MnFe2Al3(101) (#123), 8.1 Å film | r2SCAN | electronic DOS in a window of about ±0.2 eV centered on the Fermi energy: 0.486 states/eV per atom | spin polarization near the Fermi level: -16.59 % | maximum site-projected spin moment: 3.651 Bohr magnetons